| crystal | case | functional | remark | result |
|---|---|---|---|---|
| amorphous In-Ga-Zn oxide (In:Ga:Zn = 1:1:2) | Zn atom (bonded to 4 O at 1.94 to 2.14 Å) (the lower in coupling of 2 such), defect-free, quenched sample 7 | HSE06 on r²SCAN geometries | such values missed their lab check; a learned potential made the glass | zinc-67 quadrupolar coupling C_Q -23.2 MHz |
| Ga-Zn-O in the amorphous phase (Ga:Zn at. ratio 1:1) | Zn atom (bonded to 4 O; 2.95 Å from the defect) at an O vacancy (charge 0; the missing O was bonded to 2 Ga and 1 Zn; nearest metals Ga at 1.6 Å, Zn at 1.7 Å, Ga at 2.8 Å, Zn at 3.0 Å and Ga at 3.2 Å) | DFT-r2SCAN | such values missed their lab check; a learned potential made the glass | zinc-67 quadrupolar coupling C_Q 14.2 MHz; η (EFG) 0.87 |
| amorphous In-Ga-Zn oxide (In:Ga:Zn = 1:3:6) | Zn atom (bonded to 4 O; 1.72 Å from the defect) at an O vacancy (charge +2; the missing O was bonded to 1 Ga and 3 Zn; nearest metals Zn at 1.7 Å, Ga at 2.3 Å, Ga at 2.6 Å, Zn at 2.8 Å and Zn at 2.8 Å) | HSE06 on r²SCAN geometries | such values missed their lab check; a learned potential made the glass; includes a lasting rearrangement of the glass | zinc-67 quadrupolar coupling C_Q 38.4 MHz |
| non-crystalline In–Ga–Zn oxide with [In]:[Ga]:[Zn] = 1:1:4 | Zn atom (bonded to 4 O; to 5 O without the defect; 2.56 Å from the defect) at an O vacancy (charge 0; the missing O was bonded to 1 In, 1 Ga and 2 Zn; nearest metals Ga at 1.6 Å, Zn at 1.7 Å, In at 2.1 Å, Zn at 2.6 Å and Ga at 3.3 Å) | LAK on r²SCAN geometries | such values missed their lab check; a learned potential made the glass | zinc-67 quadrupolar coupling C_Q 27.7 MHz |
| Ga-Zn-O in the amorphous phase (Ga:Zn at. ratio 1:5) | Zn atom (bonded to 5 O at 1.85 to 2.32 Å), quenched, defect-free, sample ID 3 | HSE06 on r²SCAN geometries | such values missed their lab check; a learned potential made the glass | zinc-67 quadrupolar coupling C_Q -34.1 MHz |
| non-crystalline In–Ga–Zn oxide with [In]:[Ga]:[Zn] = 1:3:2 | Zn atom (neighbours O at 1.93, 1.97, 2.04 and 2.16 Å; nearest metal Zn at 2.68 Å; 3.68 Å from the defect) at interstitial H (charge +1; as a hydroxyl; nearest metals Ga at 2.4 Å, In at 2.6 Å, Ga at 2.7 Å, Zn at 2.9 Å and Ga at 3.2 Å) | DFT-r2SCAN | such values missed their lab check; a learned potential made the glass; the sign means little, as η is near 1 | zinc-67 quadrupolar coupling C_Q 21.8 MHz; η (EFG) 0.95 |
| non-crystalline In–Ga–Zn oxide with [In]:[Ga]:[Zn] = 5:1:3 | Zn atom (bonded to 4 O at 1.92 to 2.04 Å) (the highest in coupling of 3 such), quenched, defect-free, sample ID 5 | DFT-r2SCAN | such values missed their lab check; a learned potential made the glass | zinc-67 quadrupolar coupling C_Q 32.7 MHz; η (EFG) 0.34 |
| amorphous In-Ga-Zn oxide (In:Ga:Zn = 5:1:6) | Zn atom (bonded to 4 O at 1.90 to 1.99 Å), defect-free, quenched sample 6 | DFT-r2SCAN | such values missed their lab check; a learned potential made the glass | zinc-67 quadrupolar coupling C_Q 22.0 MHz; η (EFG) 0.26 |